Calculated properties

1. am-InGaZnO₄, Ga atom (with a share of the trapped electrons; neighbours O at 1.91, 1.98 and 1.98 Å; nearest metal Ga at 2.54 Å; 1.79 Å from the defect) at an O vacancy holding one H (charge -1; as H on metal; the missing O was bonded to 1 In and 2 Ga; nearest metals Ga at 1.7 Å, Ga at 1.8 Å, In at 2.4 Å, Zn at 2.8 Å and Zn at 3.2 Å): r²SCAN ΔSCF (remark: not checked against measurements; a learned potential made the glass; metals trap two of the electrons, and in HSE06 such forms are almost never as stable as charge +1; without the cell's charged background, about 0.2 eV higher per unit of positive charge) core-level Ga 2p binding-energy shift (relative to its element's mean in the defect-free film) -0.33 eV
2. amorphous In₃GaZn₂O₈ with an amorphous Al₂O₃ overlayer, Ga atom (bonded to 4 O at 1.89 to 2.01 Å and 1 F at 1.95 Å; bonded to the added F; 1.1 Å into the amorphous In3GaZn2O8 from the interface) at an O vacancy with added 2 F (charge 0; 0.7 Å into the amorphous In3GaZn2O8 from the interface) in a stack: PBEsol ΔSCF on HSE06 geometries (remark: atoms' shifts narrowly missed their lab check; one small model of the interface) core-level Ga 2p binding-energy shift (relative to the mean line inside the amorphous In3GaZn2O8 without the defect) 0.63 eV, initial-state part of the Ga 2p shift (relative to the mean line inside the amorphous In3GaZn2O8 without the defect) 0.47 eV, final-state (screening) part of the Ga 2p shift (relative to the mean line inside the amorphous In3GaZn2O8 without the defect) 0.16 eV
3. amorphous In-Ga-Zn oxide (In:Ga:Zn = 3:1:1), nearest metal to an H on metal at an O vacancy holding one H (charge +1): r²SCAN ΔSCF (remark: not checked against measurements; a learned potential made the glass; without the cell's charged background, about 0.2 eV higher per unit of positive charge; some sites include a lasting rearrangement of the glass) core-level Ga 2p binding-energy shift (relative to its element's mean in the defect-free film, mean over 8 sites where that is Ga) 0.13 eV, core-level Ga 2p binding-energy shift (relative to its element's mean in the defect-free film, lowest of 8 sites where that is Ga) -0.34 eV, core-level Ga 2p binding-energy shift (relative to its element's mean in the defect-free film, highest of 8 sites where that is Ga) 0.61 eV, core-level Ga 2p binding-energy shift (relative to its element's mean in the defect-free film, mean over the 3 sites where it's bonded to 3 O and 1 H) 0.04 eV, core-level Ga 2p binding-energy shift (relative to its element's mean in the defect-free film, mean over the 5 sites where it's bonded to 4 O and 1 H) 0.19 eV, core-level In 3d binding-energy shift (relative to its element's mean in the defect-free film, mean over 10 sites where that is In) 0.14 eV
4. amorphous In-Ga oxide (In:Ga = 1:5), Ga atom (with a share of the trapped electrons; neighbours O at 1.87 and 1.92 Å; H at 1.69 Å; nearest metal Ga at 2.47 Å; 1.69 Å from the defect) at an O vacancy with one H 2.8 Å away (charge -1; as H on metal; the missing O was bonded to 3 Ga; the metals nearest to the vacant site are Ga at 1.5 Å, Ga at 1.7 Å, Ga at 2.2 Å, Ga at 3.2 Å and Ga at 3.3 Å): LAK ΔSCF on r²SCAN geometries (remark: not checked against measurements; a learned potential made the glass; metals trap two of the electrons, and in HSE06 such forms are almost never as stable as charge +1; without the cell's charged background, about 0.2 eV higher per unit of positive charge) core-level Ga 2p binding-energy shift (relative to its element's mean in the defect-free film) -0.50 eV
5. a-In–Ga–Zn–O with cation ratio In:Ga:Zn = 1:1:4, Ga atom (neighbours O at 1.83, 1.85 and 1.88 Å; H at 1.63 Å; nearest metal Zn at 2.96 Å; 1.63 Å from the defect) at an O vacancy holding two H (charge +2; as one H on metal and a hydroxyl; the missing O was bonded to 1 In, 1 Ga and 2 Zn; nearest metals Ga at 1.9 Å, Zn at 2.0 Å, In at 2.6 Å, Ga at 3.3 Å and Zn at 3.5 Å): HSE06 ΔSCF on r²SCAN geometries (remark: not checked against measurements; a learned potential made the glass; the structure isn't a minimum in HSE06; without the cell's charged background, about 0.2 eV higher per unit of positive charge) core-level Ga 2p binding-energy shift (relative to its element's mean in the defect-free film) 0.45 eV
6. alpha-gallium(III) nitride, Ag-on-Ga substitution (Ag_Ga), charge -2, atom: Ga with 4 N at 1.86 to 1.97 Å, 3.2 Å from the defect: PBEsol ΔSCF on r²SCAN geometries (remark: such values missed their lab check, which had only other elements) core-level Ga 2p binding-energy shift (relative to the perfect crystal) -0.95 eV
7. amorphous Ga-Zn mixed oxide with a molar Ga-to-Zn ratio of 2:1, Ga atom (neighbours O at 1.83, 1.83 and 1.94 Å; H at 1.60 Å; nearest metal Zn at 2.80 Å; 1.6 Å from the defect) at an O vacancy holding one H (charge +1; as H on metal; the missing O was bonded to 2 Ga and 2 Zn; nearest metals Ga at 2.2 Å, Zn at 2.4 Å, Ga at 2.4 Å, Zn at 2.6 Å and Ga at 3.5 Å): r²SCAN ΔSCF (remark: not checked against measurements; a learned potential made the glass; without the cell's charged background, about 0.2 eV higher per unit of positive charge) core-level Ga 2p binding-energy shift (relative to its element's mean in the defect-free film) 0.00 eV
8. CuAu-I ordered In₀.₅Ga₀.₅As, Ta-on-Ga substitution (Ta_Ga), In and Ga in alternate (001) planes (the real alloy is mostly random), charge +2, atom: Ga with 4 As at 2.46 to 2.56 Å, 4.2 Å from the defect: HSE06 ΔSCF on r²SCAN geometries (remark: such values missed their lab check, which had only other elements; one k-point can split like atoms by about 0.3 eV) core-level Ga 2p binding-energy shift (relative to the perfect crystal) 0.49 eV
9. amorphous Ga-Zn mixed oxide with a molar Ga-to-Zn ratio of 5:1, Ga atom (with a share of the trapped electrons; neighbours O at 1.86, 1.97 and 1.98 Å; nearest metal Ga at 2.51 Å; 1.26 Å from the defect) at an O vacancy (charge 0; the missing O was bonded to 3 Ga; nearest metals Ga at 1.3 Å, Ga at 1.4 Å, Ga at 3.0 Å, Ga at 3.2 Å and Ga at 3.5 Å): r²SCAN ΔSCF (remark: not checked against measurements; a learned potential made the glass; includes a lasting rearrangement of the glass) core-level Ga 2p binding-energy shift (relative to its element's mean in the defect-free film) -0.18 eV
10. zinc-blende gallium(III) arsenide (F-43m), Se–vacancy defect pair (Se_As–v_Ga), charge -2, atom: Ga with 3 As at 2.45 to 2.46 Å and 1 Se at 2.48 Å, 2.5 Å from the defect: r²SCAN ΔSCF (remark: such values missed their lab check, which had only other elements; one k-point can split like atoms by about 0.3 eV) core-level Ga 2p binding-energy shift (relative to the perfect crystal) -0.18 eV, initial-state part of the Ga 2p shift (relative to the perfect crystal) -0.22 eV, final-state (screening) part of the Ga 2p shift (relative to the perfect crystal) 0.04 eV
11. a-In–Ga–Zn–O with cation ratio In:Ga:Zn = 2:1:2, metal atom (of those within 4 Å) whose 1s level changes most at an O vacancy (charge +2): LAK ΔSCF on r²SCAN geometries (remark: not checked against measurements; a learned potential made the glass; without the cell's charged background, about 0.2 eV higher per unit of positive charge; some sites include a lasting rearrangement of the glass) core-level Ga 2p binding-energy shift (relative to its element's mean in the defect-free film, mean over 4 sites where that is Ga) 0.48 eV, core-level Ga 2p binding-energy shift (relative to its element's mean in the defect-free film, lowest of 4 sites where that is Ga) 0.26 eV, core-level Ga 2p binding-energy shift (relative to its element's mean in the defect-free film, highest of 4 sites where that is Ga) 0.69 eV, core-level In 3d binding-energy shift (relative to its element's mean in the defect-free film, mean over 15 sites where that is In) 0.56 eV, core-level In 3d binding-energy shift (relative to its element's mean in the defect-free film, lowest of 15 sites where that is In) 0.13 eV, core-level In 3d binding-energy shift (relative to its element's mean in the defect-free film, highest of 15 sites where that is In) 1.03 eV
12. amorphous In-Ga mixed oxide with a molar In-to-Ga ratio of 1:1, metal with a share of the trapped electrons at an O vacancy holding one H (charge -1; with two electrons trapped on metals): HSE06 ΔSCF on r²SCAN geometries (remark: not checked against measurements; a learned potential made the glass; without the cell's charged background, about 0.2 eV higher per unit of positive charge; some sites may ionize in a larger cell; some sites aren't minima in HSE06; some sites include a lasting rearrangement of the glass; most sites are probably less stable than at charge +1) core-level Ga 2p binding-energy shift (relative to its element's mean in the defect-free film, mean over 24 sites where that is Ga) -0.57 eV, core-level Ga 2p binding-energy shift (relative to its element's mean in the defect-free film, lowest of 24 sites where that is Ga) -1.33 eV, core-level Ga 2p binding-energy shift (relative to its element's mean in the defect-free film, highest of 24 sites where that is Ga) 0.20 eV, core-level Ga 2p binding-energy shift (relative to its element's mean in the defect-free film, mean over the 15 sites where it's bonded to 3 O) -0.51 eV, core-level Ga 2p binding-energy shift (relative to its element's mean in the defect-free film, mean over the 6 sites where it's bonded to 4 O) -0.78 eV, core-level In 3d binding-energy shift (relative to its element's mean in the defect-free film, mean over 36 sites where that is In) -0.51 eV
13. amorphous In-Ga mixed oxide with a molar In-to-Ga ratio of 1:2, Ga atom (neighbours O at 1.77, 1.78 and 1.78 Å; nearest metal Ga at 2.88 Å; 2.45 Å from the defect) at an O vacancy (charge +2; the missing O was bonded to 3 Ga; nearest metals Ga at 2.1 Å, Ga at 2.4 Å, Ga at 2.5 Å, In at 3.2 Å and Ga at 3.3 Å): r²SCAN ΔSCF (remark: not checked against measurements; a learned potential made the glass; without the cell's charged background, about 0.2 eV higher per unit of positive charge) core-level Ga 2p binding-energy shift (relative to its element's mean in the defect-free film) 1.00 eV
14. a-In–Ga–Zn–O with cation ratio In:Ga:Zn = 1:4:1, Ga atom (neighbours O at 1.85, 1.89, 1.94 and 2.00 Å; H at 1.63 Å; nearest metal Ga at 3.09 Å; 1.63 Å from the defect) at interstitial H (charge -1; as H on metal; nearest metals Ga at 1.6 Å, Zn at 1.8 Å, Ga at 2.8 Å, Ga at 2.9 Å and Ga at 3.0 Å): HSE06 ΔSCF on r²SCAN geometries (remark: not checked against measurements; a learned potential made the glass; usually not the lowest form at this charge; without the cell's charged background, about 0.2 eV higher per unit of positive charge) core-level Ga 2p binding-energy shift (relative to its element's mean in the defect-free film) -0.93 eV
15. amorphous Al2O3 on amorphous InGaZn4O7, Ga atom (bonded to 4 O at 1.82 to 1.86 Å; 2.9 Å from the defect's centre; 0.5 Å into the amorphous InGaZn4O7 from the interface) at interstitial O (charge 0; 0.3 Å into the amorphous Al2O3 from the interface) in a stack: HSE06 ΔSCF (remark: atoms' shifts narrowly missed their lab check; one small model of the interface) core-level Ga 2p binding-energy shift (relative to the mean line inside the amorphous InGaZn4O7 without the defect) 0.36 eV
16. amorphous In-Ga-Zn oxide (In:Ga:Zn = 3:2:1), Ga atom (with a share of the trapped electrons; neighbours O at 1.86, 1.93 and 2.14 Å; nearest metal Zn at 2.33 Å; 1.82 Å from the defect) at an O vacancy holding one H (charge -1; as H on metal; the missing O was bonded to 1 In, 1 Ga and 2 Zn; nearest metals Ga at 1.8 Å, Zn at 1.8 Å, In at 2.4 Å, Zn at 2.4 Å and Ga at 2.6 Å): r²SCAN ΔSCF (remark: not checked against measurements; a learned potential made the glass; it may ionize in a larger cell; metals trap two of the electrons, and in HSE06 such forms are almost never as stable as charge +1; without the cell's charged background, about 0.2 eV higher per unit of positive charge) core-level Ga 2p binding-energy shift (relative to its element's mean in the defect-free film) -0.68 eV